Calculated properties

LAK ΔSCF on r2SCAN geometries run on amorphous multicomponent oxide with In, Ga and Zn cations in a mole ratio of 2:1:3, O atom (neighbours Ga at 1.84 Å (which has 4 O), Ga at 1.86 Å (5 O), Zn at 1.92 Å (3 O); 2.78 Å from the defect) at interstitial H (charge -1; as H on metal; nearest metals Zn at 1.6 Å, Zn at 1.7 Å, Ga at 2.5 Å, Zn at 2.5 Å and Ga at 3.0 Å) (remark: not checked against measurements; a learned potential made the glass; usually not the lowest form at this charge; without the cell's charged background, about 0.2 eV higher per unit of positive charge) finished: core-electron binding energy shift ΔCEBE of O 1s from the O mean in the defect-free film = 0.22 eV
HSE06 ΔSCF on r2SCAN geometries run on rhombohedral perovskite LAO, Ca_La-Hf_Al complex, charge 0, atom: O with 1 Al at 1.84 Å, 1 Hf at 2.00 Å, 1 Ca at 2.49 Å and 3 La at 2.75 to 3.07 Å, 2.0 Å from the defect (remark: such values missed their lab check) finished: O 1s core-level binding energy shift from the defect-free crystal = 0.22 eV
HSE06 ΔSCF on r2SCAN geometries run on monoclinic HfO2 (space group P21/c), Al on Hf's site next to La on Hf's site, charge -2, atom: O with 1 Al at 1.83 Å, 1 Hf at 2.06 Å and 1 La at 2.30 Å, 1.8 Å from the defect (remark: such values missed their lab check) finished: O 1s core-level shift relative to the same site in the perfect crystal = -1.06 eV, O 1s BE shift referenced to the mean over O sites in the pristine host = -1.32 eV
PBEsol ΔSCF on HSE06 geometries run on SiO₂ on (111) silicon (model 2), O atom (bonded to 2 Si at 1.61 to 1.63 Å with an angle of 142°; 3.0 Å from the defect's centre; 1.3 Å into the amorphous SiO2 from the interface) at a Si dangling bond (backed by three O) (charge 0; spin moment 1 μB; 1.2 Å into the amorphous SiO2 from the interface) in a stack (remark: atoms' shifts narrowly missed their lab check; one small model of the interface; the mean of any spin-split line) finished: O 1s XPS peak shift toward higher binding energy from the average position inside the amorphous SiO₂ before the defect is introduced = -0.74 eV